First-principles data

ScTiPd2 (space group P4/mmm), neutral Pd vacancy, 32-atom cell / BEEF-vdW / density of states within about 0.4 eV of the Fermi level: 1.215 states/eV per atom
Zr3NbCo8 (space group Cm, no. 8), neutral missing Zr atom (next to 12 Co and 4 Zr), supercell of 36 atoms / HSE12s / density of states within about 0.4 eV of the Fermi level: 0.702 states/eV per atom
KIrS2 (space group R3m, no. 160), Se-on-S substitution (site 1 of 2), 1-in-14 replacement / DD-RSH-CAM / calculated widest gap near the Fermi level: 2.654 eV / calculated gap between filled and empty levels: 2.654 eV
HInO2 (space group P213), neutral H vacancy, 64-atom cell / PBEsol / calculated widest gap near the Fermi level: 1.013 eV / calculated gap between filled and empty levels: 1.013 eV [experimental value: undoped HInO2 (phase not stated): band gap 3.7 eV]
FeCo3Pd3 (space group Imm2), (010) surface, 8.9 Å film / r2SCAN / density of states within about 0.2 eV of the Fermi level: 0.725 states/eV per atom / spin polarisation near the Fermi level: -64.10 % / largest spin moment on one atom: 3.270 μB
K2PbGe2Se4 (space group C2/m, no. 12) / HSE06 / volume: 28.7 Å³ per atom
Sc8Te5S3Se2 (space group P1, no. 1) / r2SCAN / density: 4.766 g/cm³ / mean distance to the nearest neighbour: 2.700 Å / lattice constant a: 6.832 Å / lattice constant b: 7.875 Å / lattice constant c: 8.871 Å / mean distance from Te to its 4 nearest neighbours: 2.878 Å
AgSn (space group I4/m, no. 87), (110) surface, 15.0 Å slab / LDA / density of states within about 0.2 eV of the Fermi level: 0.387 states/eV per atom
zeta-vanadium pentoxide, neutral missing O atom (site 7 of 8), supercell of 42 atoms / PBEsol (remark: doubtful: the moment doesn't fit the electron count, so bands are partly filled on this k-mesh) / calculated widest gap near the Fermi level: 1.625 eV / calculated gap between filled and empty levels: 0.000 eV [experimental value: undoped V2O5 (Pmmn): band gap 2.17 eV]
Cd4MnS4Se (space group I-4, no. 82), (100) surface, 4.6 Å slab / r2SCAN / largest spin moment on one atom: 4.270 μB
K6Cd6OCl17 (space group C2) / r2SCAN / largest spin moment on one atom: 0.744 μB
BaSr4Ca4 (space group I4/mmm, no. 139), K-on-Sr substitution, 1-in-12 replacement / HSE06 / density of states within about 0.4 eV of the Fermi level: 0.982 states/eV per atom
In3P2As (space group C2) / HSE06 / shortest distance between two atoms: 2.556 Å
Sr2Rh4NiSb3 (space group P-4m2), neutral Sr vacancy, 30-atom cell / r2SCAN / density of states within about 0.4 eV of the Fermi level: 0.707 states/eV per atom / spin polarisation near the Fermi level: -13.52 % / largest spin moment on one atom: 0.812 μB
Ti2Al2Hf2C5 (space group R-3m, no. 166), B-on-C substitution (5-fold site), 1-in-15 replacement / LDA (remark: doubtful: it includes the strain energy of another functional's geometry) / substitution energy: 1.78 eV
Ta3W2Mo3 (space group Immm, no. 71) / PET-OMAD-S (machine-learned potential) / formation energy: -0.15 eV per atom
copper germanium telluride (Cu2GeTe3), slab model of the (010) surface, ≈13 Å thick, Te → Se substitution at the outermost Te sites / PBEsol / calculated band gap: 0.00 eV
1T-NbS2 (space group P-3m1) / HSE06+D3(BJ) / density of states within about 0.4 eV of the Fermi level: 0.444 states/eV per atom
In7AlP8 (space group Fmm2, no. 42), neutral interstitial O atom, pure-element reservoirs, 32-atom supercell / TM (remark: doubtful: it includes the strain energy of another functional's geometry) / formation energy: -2.26 eV
Zr2PdGa (space group P4/mmm, no. 123) / LDA (remark: doubtful) / mean Fermi velocity: 3.783 10⁵ m/s
Y3Au2Ge4 (space group C2/m, no. 12), (110) surface, 8.0 Å slab / LDA / work function: 3.90 eV
YNi2Al2 (space group I4/mmm), neutral Al interstitial, 30-atom cell / MS-PBEl / density of states within about 0.4 eV of the Fermi level: 0.637 states/eV per atom
Ti3V2C5 (space group C2/m, no. 12), neutral vanadium on the Ti site (site 2 of 2), supercell of 30 atoms / r2SCAN / density of states within about 0.4 eV of the Fermi level: 0.372 states/eV per atom
VMoNbS6 (space group Cm, no. 8), 2D sheet, N = 2 layers / LDA (remark: doubtful) / work function: 6.13 eV
Fr2PdH6 (space group Fm-3m, no. 225), neutral H self-interstitial, pure-element reservoirs, 36-atom supercell / LDA (remark: doubtful: it includes the strain energy of another functional's geometry) / formation energy: 2.16 eV
Cu2SiTe3 (space group Fdd2, no. 43) / r2SCAN / lattice constant a: 8.414 Å / lattice constant b: 25.21 Å / lattice constant c: 11.79 Å
LiMgH3 (space group R-3, no. 148) / HSE06 / formation energy: -0.30 eV per atom
Ba2SrGa (space group P4/mmm, no. 123), (110) surface, 8.7 Å slab / r2SCAN / surface energy: 0.41 J/m²
PdAuBi4 (space group P2_1/c, no. 14), (010) surface, 10.2 Å slab / HSE06 (remark: doubtful: it includes the strain energy of another functional's geometry) / surface energy: 0.29 J/m²
Zr2Ni2Sn (space group P4_2/mnm, no. 136) / LDA / density of states within about 0.4 eV of the Fermi level: 0.580 states/eV per atom
CuBiS2 (space group R-3m, no. 166), (10-10) surface, 10.8 Å slab / LDA (remark: doubtful: it includes the strain energy of another functional's geometry) / surface energy: 0.53 J/m²
PtSe (space group Fm-3m) / SevenNet-l3i5 (machine-learned potential) / volume: 18.7 Å³ per atom